Computed values

ordered Ga0.5Al1.5BN3 (space group P3m1), pressurized to 5 GPa | DFT (PBEsol) | atomic volume 8.9 Å3/atom